RuGa₂Al₆ [P31m, trigonal] by r2SCAN-L → average DOS within approximately ±0.4 eV of the Fermi level 0.276 states/eV per atom
TaFePt2 [P4/mmm], neutral Pt-on-Fe antisite, 32-atom cell by PBEsol → average displacement of first-nearest-neighbor atoms away from the defect site 0.047 Å, maximum host-atom displacement 0.070 Å
HfCu4Al [F-43m], neutral Hf-on-Cu antisite, 48-atom cell by PBEsol → average DOS within approximately ±0.4 eV of the Fermi level 0.464 states/eV per atom
(110)-oriented Ni₂AuCu surface [P4mm, tetragonal], 7.7 Å thick layer by HSE06 (remark: doubtful: it includes the strain energy of another functional's geometry) → surface energy per unit area 0.8 J/m²
Cs2SbOF5 [I4mm], Rb substituting for Cs, 1 in 8 by PET-MAD-S 1.6 (machine-learned potential) → substitution energy E_sub 0.2 eV
Sr₄Mg₃ [Cmmm, orthorhombic] by vdW-DF-C09 → average DOS within approximately ±0.4 eV of the Fermi level 1.006 states/eV per atom
PdGeBi [C2/m], (001) surface, 15.0 Å film by HSE06 → average DOS within approximately ±0.2 eV of the Fermi level 0.374 states/eV per atom
monoclinic ZrO₂, gold incorporated on the zirconium sublattice, 1 out of 8 by HSE06 → computed largest spacing between adjacent energy levels near the Fermi level 1.928 eV, computed HOMO-LUMO gap 1.928 eV, total magnetic moment per cell 1 μ_B, largest on-site spin moment 0.397 μ_B [observed: undoped ZrO2 (monoclinic, P21/c): band gap = 5.83 eV (direct)]
TaPdCu₄ [F4̄3m, cubic], silver incorporated on the palladium sublattice, 1 out of 4 by HSE06 → average DOS within approximately ±0.4 eV of the Fermi level 0.332 states/eV per atom
Hf₃ZrO₈ [Pm, monoclinic] by HSE06 (remark: doubtful: it includes the strain energy of another functional's geometry) → mixing enthalpy with respect to Pnma HfO₂ and Pnma ZrO₂ 0.531 meV/atom
CoNi₂Pd₄Sb [P4/mmm, tetragonal] by PET-OMat-S (machine-learned potential) → mixing enthalpy with respect to P4/mmm CoNi₆Sb and P4/mmm CoPd₆Sb 19.27 meV/atom
BaTiO3 [Pm], neutral O vacancy (next to 2 Ti), 30-atom cell, from the pure elements by PBEsol (remark: doubtful: the cell, or its vacuum, may be too small for this result) → energy of formation 5.5 eV
MnGa₆ [Cmcm, orthorhombic] by HSE06 → average DOS within approximately ±0.4 eV of the Fermi level 0.209 states/eV per atom
RbLiCdSe₂ [I4̄m2, tetragonal] by PBEsol → cell volume per atom 26 Å³/atom
In₈Te₄Se₃S [Pm, monoclinic], neutral tellurium monovacancy (site 1 of 4), supercell size: 32 atoms, reference: pure elements by HSE06+D3(BJ) (remark: doubtful: it includes the strain energy of another functional's geometry) → energy of formation 2.5 eV
(110)-oriented AuSbTe surface [C2/c, monoclinic], 8.4 Å thick layer by vdW-DF2 → valence band maximum below the vacuum level 5.1 eV
InSnGaF₆ [P3, trigonal], lead incorporated on the indium sublattice, x_Pb = 25% by HSE06 → computed largest spacing between adjacent energy levels near the Fermi level 3.533 eV, computed HOMO-LUMO gap 0.000 eV
PtGaGe [F4̄3m, cubic], copper incorporated on the platinum sublattice, 1 out of 8 by r2SCAN+SOC → substitution energy E_sub 1.5 eV
LaPtAlSi2 [I4mm] by BEEF-vdW (remark: doubtful: it includes the strain energy of another functional's geometry) → E_form -0.8 eV per atom
FeCo₄Pd₃B₈ [P1, triclinic] by HISS → average DOS within approximately ±0.4 eV of the Fermi level 0.201 states/eV per atom
CaMg3Zn [P21/m] by MACE-MPA-0 (machine-learned potential) → cell volume per atom 25 Å³/atom
(010)-oriented Au₂ZnAl₂ surface [Pmmn, orthorhombic], 6.5 Å thick layer by HSE06 (remark: doubtful) → average DOS within approximately ±0.2 eV of the Fermi level 0.202 states/eV per atom
(100)-oriented Ti₄Al surface [Imma, orthorhombic], 8.8 Å thick layer by mBEEF → average DOS within approximately ±0.2 eV of the Fermi level 1.573 states/eV per atom
(110)-oriented Ca₂Ni₃O₈ surface [C2/m, monoclinic], 5.0 Å thick layer by PET-OMat-S (machine-learned potential) → surface energy per unit area 0.8 J/m²
ZrNbFe₂AsP [Pmn2₁, orthorhombic] by HSE06 → computed bandgap 0.0 eV
BaFeS₂O₈ [P3̄, trigonal] by PBEsol+DMFT → long-time d-shell moment in the paramagnet (maximum over sites) 3.864 μ_B, highest instantaneous on-site magnetic moment of the d electrons 3.882 μ_B
Ir by r2SCAN+SOC → average DOS within approximately ±0.4 eV of the Fermi level 0.902 states/eV per atom
LaNiGeN [P4/nmm, tetragonal] by MACE-MPA-0 (machine-learned potential) → cell volume per atom 16 Å³/atom
Ta₆WMo₅ [C2/m, monoclinic] by PBEsol → a 7.831 Å, b lattice parameter 13.56 Å, lattice constant c 4.524 Å
Rb₂AsP₂ [Fmmm, orthorhombic] by MS-PBEl → computed largest spacing between adjacent energy levels near the Fermi level 0.986 eV, computed HOMO-LUMO gap 0.986 eV
SrZrO3 [C2/c], (001) surface, 11.1 Å film by r2SCAN+D3(BJ) → valence band maximum below the vacuum level 5.4 eV
YZr2N3 [P-3m1] by LDA → average DOS within approximately ±0.2 eV of the Fermi level 0.270 states/eV per atom